Q: What does r²SCAN molecular dynamics give for the recoil ejection of Ta from the surface of bare cubic TaN(100) (outward normal impulse on the tantalum atom, bound to the surface via 5 nitrogen neighbors and recessed 0.35 Å from the highest atom, recoil energy 9.477 eV, one trajectory in a 0.77 nm² cell at 0 K)?
A: The normal translational energy En of Ta at time 16.41 fs is 8.37 eV, the normal translational energy En of Ta at time 36.06 fs is 6.82 eV, the normal translational energy En of Ta at time 55.71 fs is 4.96 eV, the normal translational energy En of Ta at time 78.17 fs is 2.99 eV, the normal translational energy En of Ta at time 109.04 fs is 1.84 eV and the normal translational energy En of Ta at time 151.15 fs is 1.04 eV.